Cr$_{3}$N (chromium nitride) [P312] by rev-vdW-DF2 → DOS near E$_{F}$ (about ±0.4 eV) 1.034 states/eV per atom
Bi$_{3}$AsS$_{3}$(010) [P2$_{1}$/m], 10.3 Å thin film by HISS → electron affinity 4.53 eV
K3InBr4 [I4/mmm], (100) surface, 16.3 Å film by HSE → calculated smallest direct gap 3.338 eV
In$_{2}$AlAsSb$_{2}$ [P3m1], silicon-for-aluminum substitution (SiAl) (next to 4 Sb), x_Si = 25% by TM (remark: doubtful) → total spin magnetic moment of the cell 0.145 Bohr magnetons, largest single-site spin moment (m$_{max}$) 0.033 Bohr magnetons
intermetallic IrSn$_{2}$ [Fm$\bar{3}$m], germanium-for-tin substitution (GeSn), x_Ge = 12.5% by vdW-DF3-opt1 → DOS near E$_{F}$ (about ±0.4 eV) 0.441 states/eV per atom
Mg3Ga2Al [Ibam], (010) surface, 7.1 Å film by r²SCAN → mean nearest-neighbour (NN) spacing 2.809 Å, vertical distance between the film's topmost and bottommost nuclei 4.672 Å, minimum atomic pair distance r$_{min}$ 2.795 Å
TlInSe [C2/m], (100) surface, 10.8 Å film by HSE → calculated electronic band gap 0.56 eV
Ba4Pd2Au [R-3m] by r²SCAN → volumetric mass density 6.732 g/cm³, mean nearest-neighbour (NN) spacing 3.355 Å, a-axis length 5.488 Å, length of lattice vector c 27.21 Å, mean interatomic distance between barium and its 5 nearest neighbouring atoms 3.366 Å
intermetallic NbV$_{4}$Mn$_{5}$ [P4/mmm] by r²SCAN → DOS near E$_{F}$ (about ±0.2 eV) 0.293 states/eV per atom
TiTaNb6 [Amm2], Mn substituting for Nb (site 2 of 4), 1 in 24 by r2SCAN+rVV10 → ΔE$_{sub}$ 0.41 eV
intermetallic AgIn$_{2}$Sn$_{2}$(110) [I4mm], 11.5 Å thin film by GGA-PBEsol → mean nearest-neighbour (NN) spacing 2.994 Å, vertical distance between the film's topmost and bottommost nuclei 9.748 Å, minimum atomic pair distance r$_{min}$ 2.826 Å
Ag$_{10}$In$_{3}$SnSb$_{2}$ (silver indium tin antimonide) [Pm], neutral vacant indium site (VIn) (next to 10 Ag and 2 Sb), 32 atoms per supercell by r²SCAN → mean radial shift ⟨Δr⟩ of the defect's first neighbours (negative if inward) -0.080 Å, maximum change in position of a host atom 0.182 Å
intermetallic Ti$_{2}$Pd$_{2}$InBi [I$\bar{4}$2d] by MS1 (remark: doubtful: it includes the strain energy of another functional's geometry) → ΔH$_{f}$ -0.52 eV atom⁻¹
intermetallic HfCo$_{2}$Ga [P6$_{3}$/mmc], tungsten-for-hafnium substitution (WHf), x_W = 25% by DFT-LDA → DOS near E$_{F}$ (about ±0.4 eV) 1.068 states/eV per atom
YGaSe$_{2}$ (yttrium gallium selenide) [R$\bar{3}$m], (11$\bar{2}$0) slab, 6.0 Å thin film by GGA-PBEsol → electron affinity 3.73 eV
MgVI$_{4}$ (magnesium vanadium iodide) [P2/m] by MACE-MPA-0+D3(BJ) (machine-learned potential) → volume per atom 33.4 Å³ per atom
Ca$_{2}$Pd$_{3}$Si (calcium palladium silicide) [R$\bar{3}$m], neutral calcium-on-palladium antisite (CaPd), 24-atom host supercell, chemical potentials taken from the elemental phases by HSE (remark: doubtful: it includes the strain energy of another functional's geometry) → ΔE$_{f}$ 3.06 eV
intermetallic Zr$_{3}$Co$_{2}$Cu(110) [P4/mmm], 9.0 Å thin film by optPBE-vdW (remark: doubtful: it includes the strain energy of another functional's geometry) → surface energy per unit area 1.62 J m⁻²
intermetallic HfPd$_{5}$In$_{4}$(110) [P4/mmm], 7.0 Å thin film by r2SCAN+SOC (remark: doubtful: it includes the strain energy of another functional's geometry) → surface energy per unit area 0.99 J m⁻²
Ga$_{6}$N$_{5}$P [R3], neutral vacant nitrogen site (VN) (site 1 of 3), 24-atom host supercell, chemical potentials taken from the elemental phases by r²SCAN → ΔE$_{f}$ 3.24 eV
ordered In$_{0.25}$Al$_{0.75}$N [Amm2], neutral vacant aluminum site (VAl) (site 2 of 2), 32 atoms per supercell by DFT-LDA → total spin magnetic moment of the cell 3 Bohr magnetons, largest single-site spin moment (m$_{max}$) 0.773 Bohr magnetons
Nb3WCN3 [P3m1], (11-20) slab, d_slab = 7.3 Å by HSE → calculated electronic band gap 0.00 eV
Hf$_{2}$Ni$_{2}$AlSb (hafnium nickel aluminum antimonide) [I$\bar{4}$2d], (100) slab, 10.5 Å thin film by GGA-PBEsol → work function 4.09 eV
Heusler TiCu$_{2}$In by PBEsol+DMFT → largest screened d-shell local moment in the paramagnetic phase 0.209 Bohr magnetons, largest instantaneous d-shell moment m$_{inst}$ 1.691 Bohr magnetons